DFT results

r2SCAN+rVV10 run on Ge(100)-(2×1), with one OH and one H on each dimer, and every OH on the same side of the row, C atom (in C5H2F6O2; bonded to 3 F and C; one of 2 alike) of reacted hexafluoroacetylacetone (enol) (turned into C5H3F6O3 (with OH from the slab, on Ge)), coverage 0.78 per nm² (remark: other products may be lower) finished: length of the C–F bond = 1.34 angstrom, C-C bond distance = 1.55 angstrom, height along the surface normal, measured from the adsorbate-free slab's topmost heavy atom = 1.9 angstrom
r2SCAN+rVV10 run on pristine (0001) facet of β-phase Si3N4, C atom (bonded to 2 F and C) of intact adsorbed hexafluorobutadiene, 0.67 nm⁻² coverage (remark: the surface is metastable, as it has a lower form; at best metastable, as a reacted form is lower) finished: length of the C–F bond = 1.30 angstrom, C-C bond distance = 1.32 angstrom, height along the surface normal, measured from the adsorbate-free slab's topmost heavy atom = 3.3 angstrom